cesium manganese bromide in P6$_{3}$/mmc, no. 194 was studied in r²SCAN, where its net magnetic moment μ equals 0.0 Bohr magnetons per atom. Li$_{2}$FeO$_{3}$ in Immm, no. 71 was studied in r2SCAN+U, where its net magnetic moment μ equals 0.0 Bohr magnetons per atom. Within r²SCAN, TcMnGa$_{2}$ in Fm-3m, no. 225 is found to have a net magnetic moment μ of 0.0 Bohr magnetons per atom. Within r2SCAN+U, LiPb$_{2}$FeO$_{4}$ in C2, no. 5 is found to have a net magnetic moment μ of 0.0 Bohr magnetons per atom. Within rev-vdW-DF2, tetradymite-type Sb2Te2Se in R-3m is found to have a net magnetic moment μ of 0.0 Bohr magnetons per atom. Within r²SCAN, AlTa$_{3}$O$_{8}$ in Cmmm, no. 65 is found to have a net magnetic moment μ of 0.0 Bohr magnetons per atom. Within r²SCAN, Mn$_{2}$FeGe$_{2}$ in Pmma, no. 51 is found to have a net magnetic moment μ of 1.7 Bohr magnetons per atom. Within r2SCAN+U, MnFeO$_{3}$ in Pna2$_{1}$, no. 33 is found to have a net magnetic moment μ of 0.0 Bohr magnetons per atom. RbLuS$_{2}$ in R-3m, no. 166 was studied in r²SCAN, where its net magnetic moment μ equals 0.0 Bohr magnetons per atom. Pt$_{2}$InPb$_{2}$ in P6$_{3}$/mmc, no. 194 was studied in r²SCAN, where its net magnetic moment μ equals 0.0 Bohr magnetons per atom. Sr$_{3}$Si$_{2}$As$_{4}$ in C2/c, no. 15 was studied in PBE, where its net magnetic moment μ equals 0.0 Bohr magnetons per atom. Within HSE06, Rb$_{3}$Ac$_{2}$Ta$_{3}$O$_{12}$ in R3, no. 146 is found to have a net magnetic moment μ of 0.0 Bohr magnetons per atom. Within r2SCAN+rVV10, KNb3O8 in P21/m is found to have a net magnetic moment μ of 0.0 Bohr magnetons per atom. Within r²SCAN, CuZnGeO$_{4}$ in Pccm, no. 49 is found to have a net magnetic moment μ of 0.0 Bohr magnetons per atom. Within r2SCAN+rVV10, Nb$_{4}$SiTe$_{4}$ in I4/mmm, no. 139 is found to have a net magnetic moment μ of 0.0 Bohr magnetons per atom. Within r²SCAN, NaCu$_{2}$O$_{2}$(SO$_{4}$)$_{2}$ in C2/m, no. 12 is found to have a net magnetic moment μ of 0.1 Bohr magnetons per atom. potassium periodate in I4$_{1}$/a, no. 88 was studied in rev-vdW-DF2, where its net magnetic moment μ equals 0.0 Bohr magnetons per atom. the Ce-Fe-Rh compound CeFe₈Rh₄ in I4/mmm, no. 139 was studied in r²SCAN, where its net magnetic moment μ equals 1.9 Bohr magnetons per atom. Within r2SCAN+rVV10, HfZrO$_{2}$S$_{2}$ in P2$_{1}$, no. 4 is found to have a net magnetic moment μ of 0.0 Bohr magnetons per atom. Li$_{2}$CaRu$_{3}$P$_{3}$ in P4/nmm, no. 129 was studied in PBEsol, where its net magnetic moment μ equals 0.0 Bohr magnetons per atom. PbCuF$_{4}$ in I4/mcm, no. 140 was studied in r²SCAN, where its net magnetic moment μ equals 0.0 Bohr magnetons per atom. OsCuAl$_{2}$ in Cmme, no. 67 was studied in r²SCAN, where its net magnetic moment μ equals 0.0 Bohr magnetons per atom. Within r2SCAN+D4, P3N3Br10 in Cm is found to have a net magnetic moment μ of 0.0 Bohr magnetons per atom. MgFeF$_{6}$ in C2/m, no. 12 was studied in r2SCAN+U (remark: the magnetic order is undecided), where its net magnetic moment μ equals 0.5 Bohr magnetons per atom.